Simulation summary

We ran r²SCAN on Cu₆GaGe (space group No. 187) and found that its interband contribution to ε_2 at 3 eV is 9.9 and its interband contribution to ε_2 at 5 eV is 8.4.
We ran r2SCAN+rVV10 on Y₈CP₃Te₄ (space group No. 166) and found that its interband contribution to ε_2 at 3 eV is 7.2 and its interband contribution to ε_2 at 5 eV is 9.8.
When Y₄Ru₃Rh (space group No. 123) is calculated with r²SCAN, the interband contribution to ε_2 at 0.5 eV is 35, the interband contribution to ε_2 at 0.75 eV is 19, the interband contribution to ε_2 at 1 eV is 12, the interband contribution to ε_2 at 1.25 eV is 10, the interband contribution to ε_2 at 1.5 eV is 10 and the interband contribution to ε_2 at 2 eV is 11.
We ran r²SCAN on BaAg₃Ga₂ (space group No. 63) and found that its interband contribution to ε_2 at 0.5 eV is 71, its interband contribution to ε_2 at 0.75 eV is 50, its interband contribution to ε_2 at 1 eV is 38, its interband contribution to ε_2 at 1.25 eV is 31, its interband contribution to ε_2 at 1.5 eV is 26 and its interband contribution to ε_2 at 2 eV is 15.
When TiNi₁₅Si₄ (space group No. 123) is calculated with r²SCAN, the interband contribution to ε_2 at 3 eV is 13 and the interband contribution to ε_2 at 5 eV is 8.3.
When Ca4IrSn8 (space group Pmm2) is calculated with r²SCAN, the interband contribution to ε_2 at 3 eV is 9.4 and the interband contribution to ε_2 at 5 eV is 5.6.
We ran r²SCAN on Sc₃Cu₈Ag (space group No. 156) and found that its interband contribution to ε_2 at 3 eV is 11 and its interband contribution to ε_2 at 5 eV is 6.0.
When TaNb₆Ru (space group No. 139) is calculated with r²SCAN, the interband contribution to ε_2 at 3 eV is 18 and the interband contribution to ε_2 at 5 eV is 18.
When Pt₂AlSn (space group No. 11) is calculated with r²SCAN, the interband contribution to ε_2 at 3 eV is 11 and the interband contribution to ε_2 at 5 eV is 8.8.
We ran r²SCAN on Pd16S7 (space group I-43m) and found that its interband contribution to ε_2 at 0.5 eV is 38, its interband contribution to ε_2 at 0.75 eV is 39, its interband contribution to ε_2 at 1 eV is 36, its interband contribution to ε_2 at 1.25 eV is 29, its interband contribution to ε_2 at 1.5 eV is 25 and its interband contribution to ε_2 at 2 eV is 13.
We ran r²SCAN on Ti2CrRu (space group P4/mmm) and found that its interband contribution to ε_2 at 3 eV is 27 and its interband contribution to ε_2 at 5 eV is 13.
When Ca₂Ir₃AlSi₄ (space group No. 115) is calculated with r²SCAN, the interband contribution to ε_2 at 3 eV is 9.3 and the interband contribution to ε_2 at 5 eV is 6.5.
We ran r2SCAN+rVV10 on La₃BiTe₂ (space group No. 65) and found that its interband contribution to ε_2 at 3 eV is 6.3 and its interband contribution to ε_2 at 5 eV is 11.
We ran r²SCAN on Na₃Ba(O₂)₄ (space group No. 139) and found that its interband contribution to ε_2 at 3 eV is 0.00 and its interband contribution to ε_2 at 5 eV is 3.1.
We ran r²SCAN on Ca₂PdAl₇ (space group No. 115) and found that its interband contribution to ε_2 at 0.5 eV is 32, its interband contribution to ε_2 at 0.75 eV is 37, its interband contribution to ε_2 at 1 eV is 35, its interband contribution to ε_2 at 1.25 eV is 25, its interband contribution to ε_2 at 1.5 eV is 29 and its interband contribution to ε_2 at 2 eV is 28.
We ran r²SCAN on Ca₄PtCu₃ (space group No. 25) and found that its interband contribution to ε_2 at 0.5 eV is 41, its interband contribution to ε_2 at 0.75 eV is 31, its interband contribution to ε_2 at 1 eV is 23, its interband contribution to ε_2 at 1.25 eV is 18, its interband contribution to ε_2 at 1.5 eV is 16 and its interband contribution to ε_2 at 2 eV is 13.
When ScZrCoRu (space group No. 216) is calculated with r²SCAN, the interband contribution to ε_2 at 0.5 eV is 20, the interband contribution to ε_2 at 0.75 eV is 35, the interband contribution to ε_2 at 1 eV is 25, the interband contribution to ε_2 at 1.25 eV is 22, the interband contribution to ε_2 at 1.5 eV is 22 and the interband contribution to ε_2 at 2 eV is 21.
We ran r²SCAN on La₂RhAgGa (space group No. 11) and found that its interband contribution to ε_2 at 3 eV is 12 and its interband contribution to ε_2 at 5 eV is 6.7.
When ZrTi5Mn4 (space group P4/mmm) is calculated with r²SCAN, the interband contribution to ε_2 at 0.5 eV is 71, the interband contribution to ε_2 at 0.75 eV is 50, the interband contribution to ε_2 at 1 eV is 41, the interband contribution to ε_2 at 1.25 eV is 28, the interband contribution to ε_2 at 1.5 eV is 24 and the interband contribution to ε_2 at 2 eV is 20.
When Ba2InSn6 (space group P-3m1) is calculated with r²SCAN, the interband contribution to ε_2 at 3 eV is 17 and the interband contribution to ε_2 at 5 eV is 4.2.
When Hf₃Fe₂Ru (space group No. 123) is calculated with r²SCAN, the interband contribution to ε_2 at 3 eV is 21 and the interband contribution to ε_2 at 5 eV is 13.
When Sc₈P₄Se₃ (space group No. 12) is calculated with r²SCAN, the interband contribution to ε_2 at 0.5 eV is 39, the interband contribution to ε_2 at 0.75 eV is 21, the interband contribution to ε_2 at 1 eV is 18, the interband contribution to ε_2 at 1.25 eV is 11, the interband contribution to ε_2 at 1.5 eV is 8.4 and the interband contribution to ε_2 at 2 eV is 6.6.
We ran r²SCAN on Ca2NiAl3 (space group R-3m) and found that its interband contribution to ε_2 at 3 eV is 7.3 and its interband contribution to ε_2 at 5 eV is 6.9.
When Ca₂Mg₆Sn₃ (space group No. 189) is calculated with r²SCAN, the interband contribution to ε_2 at 3 eV is 17 and the interband contribution to ε_2 at 5 eV is 3.9.